Calculated properties

Crystal  Symmetry  System  Functional  Result
tetragonal HfScIn  P4/nmm  -  PET-OMat-S (machine-learned potential)  lowest zone-center optical phonon frequency (negative if imaginary) 70.78 cm⁻¹
MgCd3S3Se  P3m1  -2.4% biaxial strain in the (0001) plane  r2SCAN+D4  ⟨ε_∞⟩ 5.168; long-wavelength refractive index n_∞ averaged over polarisation directions 2.273